We ran vdW-DF-cx on Bi2Sn2S5 (P-3m1) and found that its density is 6.04 g/cm³ and its energy above competing phases is 34 meV/atom.

We ran r²SCAN+rVV10 on the (100) surface plane of copper tantalum telluride (Cu3TaTe4) (P-43m) and found that its ionization potential is 4.5 eV.

We ran r²SCAN+rVV10 on Sr2Mg13Zn4 (C2/m) and found that its net moment is 0.0 μB per atom.

When KLi3SiO4 (I4/m) is calculated with DFT (r2SCAN), the calculated least direct gap is 5.82 eV.

We ran DFT (r2SCAN) on CaMg2Sc2O6 (Cmcm) and found that its net moment is 0.0 μB per atom.

When α-NaFeO2-type SrHfN2 (R-3m) is calculated with r²SCAN+rVV10, the density is 8.63 g/cm³, the energy above competing phases is 5 meV/atom and the cohesive energy is 6.23 eV/atom.

We ran r²SCAN+U on AgFe2Mo3O12 (P-1) and found that its net moment is 0.0 μB per atom.

When YTaSi2 (R-3m) is calculated with DFT (r2SCAN), the density is 6.72 g/cm³, the cohesive energy is 5.78 eV/atom and the states at Fermi level is 0.329 per eV per atom.

When LiInCr4S8 (F-43m) is calculated with r²SCAN+U, the largest atomic moment is 2.85 μB, the magnetisation is 0.53 T and the lead of parallel spins over the best other order is 7 meV per magnetic atom.

We ran r²SCAN+rVV10 on Mg4Rh3Ag (R-3m) and found that its shear modulus is 58 GPa and its Young's modulus is 150 GPa.

When the (011) surface plane of Sr8Cu3In4N5 (Immm) is calculated with DFT (r2SCAN), the surface energy is 0.7 J/m².

We ran DFT (r2SCAN) on CdPuO4 (Cmmm) and found that its density is 8.34 g/cm³, its energy above competing phases is -3 meV/atom and its cohesive energy is 4.83 eV/atom.

When the (10-10) surface plane of Sc3Si5 (P-62m) is calculated with DFT (r2SCAN), the surface energy is 1.0 J/m².

When scheelite-type barium tungsten oxide (I41/a) is calculated with DD-RSH-CAM with spin-orbit coupling, the calculated excess of the least direct gap over the band gap by DD-RSH-CAM is 0.07 eV.

We ran DFT (r2SCAN) on Cu3Mo2O9 (P-1) and found that its density is 4.65 g/cm³, its energy above competing phases is 2 meV/atom and its cohesive energy is 4.99 eV/atom.

When PrLuO3 (Pnma) is calculated with hybrid DFT (HSE06) (remark: 4f levels left out), the calculated least direct gap is 6.17 eV.